Computed values

When BiLa3Se3 (space group C2/m, monoclinic) is calculated with HISS, the average volume per atom is 36.7 A^3/atom.